Formula  Space group  System  measured  Method  Remark  Result
Sr₃CaPt₂  C2/m  -  -  DFT-r2SCAN  -  average volume per atom 34.6 Å³ per atom
Hf₈PdZn₂Tl₂  I4/mmm  -  -  DFT-r2SCAN  -  average volume per atom 20.9 Å³ per atom
Pb₆Y₂HfSn₂Te₁₃  P-1  -  -  HSE06 with spin-orbit coupling  -  theoretical electronic band gap 0.88 eV
Zn3AsTe2  Cmc21  (100) surface  -  r2SCAN+rVV10  -  γ_surf 0.46 J m-2
AlTi4Ge2AsO16  Pmma  -  -  r2SCAN+rVV10  -  bulk elastic modulus 244 GPa
LiAl₅O₂N₄  P2/m  -  -  DFT-r2SCAN  -  bulk elastic modulus 160 GPa
Sn₅O₆  P2₁/c  ion: O, by: vacancy, directions: 1  -  a search for hops corrected in HSE06 (with a learned potential, which alone relaxed some or all structures)  here with no correction for the supercell's size  activation energy for oxygen migration by the vacancy mechanism along the most favourable path, calculated with HSE06 0.15 eV
ε-Ti2N  P42/mnm  -  -  DFT-r2SCAN  -  G-modulus 123 GPa; E 310 GPa
Zr₄As₅  R-3m  -  -  DFT-r2SCAN  -  ΔEf -1.06 eV/atom
TiO2(B)  C2/m  -  TiO2 (phase not stated): formation enthalpy -3.246 eV/atom (298.15 K)  DFT-HSE06  -  ΔEf -3.21 eV/atom
TlNi2GeO3(AsO4)  P-3  -  -  r2SCAN+U+rVV10  -  bulk elastic modulus 90 GPa
CsCo₂₄Ge₂₆  Pm  -  -  DFT-r2SCAN  the magnetic order is undecided  site magnetic moment (max.) 1.17 μB; magnetisation μ0M 0.04 T; abs((N_↑ − N_↓)/(N_↑ + N_↓)) at EF 78 %